First-principles data

| formula | space group | functional | remark | formation energy [eV/atom] |
|---|---|---|---|---|
| As1 In3 S2 Se4 | No. 8 | BEEF-vdW | - | -0.42 |
| Al4 As4 Ga1 Sb1 | No. 44 | PET-OMAD-S (machine-learned potential) | - | -0.33 |
| Ca2 H4 Pt1 | No. 139 | LAK | - | -0.75 |
| Br2 Ca1 Cl4 Sb1 Tl1 | No. 5 | r2SCAN meta-GGA | - | -1.55 |
| Br2 Cl2 Cs1 O1 Ta1 | No. 5 | r2SCAN+D3(BJ)-ATM | - | -2.07 |
| Hg1 Mg1 Te3 Zn1 | No. 25 | TM | doubtful: it includes the strain energy of another functional's geometry | -0.40 |
| Nb1 S3 Te1 V1 | No. 156 | rVV10 | - | -0.89 |
| Cu2PbGeCl6 | R-3 | r2SCAN+rVV10 | - | -0.91 |
| Al4 As1 Ba2 Si3 | No. 115 | PBEsol+D3 | - | -0.36 |
| Ga2 In2 S5 Se1 | No. 5 | rev-vdW-DF2 | doubtful: it includes the strain energy of another functional's geometry | -0.58 |
| As1 Ca2 Mg1 P1 | No. 36 | r2SCAN+D3(BJ) | doubtful: it includes the strain energy of another functional's geometry | -1.28 |
| SnHg4Se5 | I-4 | HSE06 hybrid DFT | - | -0.27 |